Computed values

amorphous InGaZnO4 of low density (5.53 g/cm³), In atom (bonded to 6 O at 2.11 to 2.32 Å) (the lower in coupling of 2 such), defect-free, quenched sample 5 | r2SCAN with semicore states (remark: such values missed their lab check, which had only other elements; a learned potential made the glass) | quadrupole coupling C_Q of ¹¹⁵In -238 MHz